According to r2SCAN on r2SCAN+rVV10 geometries, a Si atom (in Cl3Si; bonded to 3 Cl, and to N of the surface) of the adsorbed product of the step Si2Cl6 → SiCl3* + SiCl3* (SiCl3 = trichlorosilyl) on bare AlN(10-10) (coverage 1.08 per nm²) (remark: the product may have lower forms) has a Bader charge of Si (ground state) of 2.91 e, a Bader charge of Si (with the core hole, counting its charge) of 2.42 e and an adsorbate's gain of Bader electrons with the core hole (which overstates the charge transfer) of 0.44.
According to PBE0-D3(BJ)//ωB97X-D3(BJ), the gas-phase dissociative electron attachment e⁻ + Cr(CO)4(NMe3) → Cr(CO)4⁻ + NMe3 (remark: not checked against measurements) has a thermochemical threshold energy at 0 K of -0.32 eV.